First-principles data

Formula; Symmetry; Theory; Formation energy [eV/atom]
trigonal HgZnSe2; P3m1, No. 156; DFT (PBEsol); -0.4